Crystal; Case; Functional; Remark; Initial-state chemical shift of the O 1s binding energy from its mean in the defect-free film [eV]; ΔEB(O 1s, initial state) with respect to the same site in the defect-free cell [eV]
InGaZnO₄ (amorphous, low density, 4.75 g/cm³); "O atom (bonded to 1 In and 2 Ga; 2.91 Å from the defect) at an O vacancy holding one H (charge -1; as H on metal; the missing O was bonded to 1 In, 1 Ga and 2 Zn; nearest metals Zn at 1.7 Å, Ga at 2.0 Å, Zn at 2.3 Å, In at 2.5 Å and Zn at 3.2 Å)"; DFT (r2SCAN); "not checked against measurements; a learned potential made the glass; it may ionize in a larger cell; metals trap two of the electrons, and in HSE06 such forms are almost never as stable as charge +1; without the cell's charged background, about 0.2 eV higher per unit of positive charge; with the core hole its sign may differ"; 0.33; -0.04